At the HSE06 level, Al4Rh2Ir in Cmmm, #65 shows a density of states within about 0.2 eV of the Fermi energy of 0.291 states/eV per atom. At the LDA level, Au3Rb2CsSb2 in R-3m, #166 (remark: doubtful) shows a hole conductivity effective mass (directional harmonic mean) of 0.311 m₀. According to DD-r2SCANH, cesium magnesium bromide (CsMgBr3) in P63/mmc, #194 (fixed CsMgCl3 cell) has a calculated band gap of 7.15 eV. According to CHGNet 0.3.0 (machine-learned potential), Cu3Au-type Mn3Ge (under uniaxial strain of -2.4% in the [001] direction) has a cell volume per atom of 12.1 Å^3/atom. According to r²SCAN, ScTiAg8 in P4/m has a density of states within about 0.2 eV of the Fermi energy of 0.291 states/eV per atom. According to rMS-RPBEl, SiSn in P-6m2, #187 (at 0.5 GPa) has a cell volume per atom of 27.3 Å^3/atom. At the PBEsol level, AgCs2I in R3m, #160 shows a Debye temperature derived from elastic moduli of 79.94 K. At the PBEsol level, MgRb2I2Cl2 in I4/mmm, #139 shows a Debye temperature derived from elastic moduli of 139.6 K. According to PBEsol+DMFT, SnTiTe4 in P3m1, #156 (fixed ZrSnTe4 cell) has a largest screened d-shell local moment in the paramagnetic phase of 0.119 Bohr magnetons, a highest instantaneous on-site magnetic moment of the d electrons of 1.498 Bohr magnetons and a m*/m_band of 1.049. At the r²SCAN level, Al2SrB2O7 in R32, #155 shows a wavenumber of the lowest-lying optical phonon at the Brillouin zone centre (negative if imaginary) of 25.65 1/cm. According to HSE06, SrSiO3 in R3m (on the lattice of SrCO3) has an average nearest-neighbour interatomic distance of 1.727 Å and an average distance from the Si site to its 3 nearest neighbors of 1.542 Å. According to PBEsol, Li3BN2 in P42/mnm has a wavenumber of the lowest-lying optical phonon at the Brillouin zone centre (negative if imaginary) of 121.5 1/cm. According to r²SCAN, Pt6Al2B in Fm-3m has a cell volume per atom of 14.4 Å^3/atom. At the SOGGA level, AlAu3 in Imm2, #44 shows a calculated band gap of 0.00 eV. At the HSE06 level, Ag4ZrMg3 in P4/mmm, #123 shows a bulk modulus K of 74 GPa. At the LDA level, CuNi2Ru in P-6m2, #187 (remark: doubtful: it includes the strain energy of another functional's geometry) shows an E_f of 0.12 eV/atom.